Relaxed structures from a DFT study of the gas-phase oxidative addition Cu(acac) + SiH2Cl2 → Cu(SiH2Cl)(acac)Cl; acac: acetylacetonate

They can include metastable forms and fragments. Learned potentials proposed many of the starting structures.

A free molecule (5 C, 2 Cl, 1 Cu, 9 H, 2 O and 1 Si atoms, triplet), relaxed in ωB97X-D3(BJ):
20
pbc="F F F"
Cu -0.71 1.44 1.231
C -2.174 -1.315 -1.507
H -3.073 -0.767 -1.826
H -2.49 -2.058 -0.759
H -1.726 -1.827 -2.367
C -1.219 -0.352 -0.853
O -1.71 0.306 0.126
C 0.096 -0.23 -1.328
H 0.396 -0.856 -2.167
C 1.042 0.667 -0.806
C 2.423 0.74 -1.401
H 2.655 1.787 -1.648
H 3.147 0.412 -0.639
H 2.525 0.113 -2.295
O 0.84 1.462 0.174
Cl -1.247 2.691 2.897
Si 0.116 -0.184 3.122
H 1.199 0.455 3.905
H -1.004 -0.645 3.976
Cl 0.914 -1.838 2.165

The reactants' complex (5 C, 2 Cl, 1 Cu, 9 H, 2 O and 1 Si atoms, singlet), relaxed in ωB97X-D3(BJ):
20
pbc="F F F"
Cu 0.712 1.853 1.384
C -1.226 -1.74 -0.323
H -2.282 -1.442 -0.226
H -1.077 -2.228 -1.294
H -1.014 -2.462 0.481
C -0.345 -0.531 -0.16
O -0.445 0.12 0.955
C 0.526 -0.152 -1.175
H 0.518 -0.78 -2.066
C 1.433 0.955 -1.201
C 2.286 1.132 -2.438
H 2.174 2.164 -2.803
H 3.342 0.999 -2.157
H 2.034 0.425 -3.239
O 1.619 1.813 -0.298
Cl -0.508 1.629 3.241
Si -1.544 -0.144 2.55
H -0.826 -1.417 2.729
H -2.71 0.093 1.682
Cl -2.667 -0.287 4.358
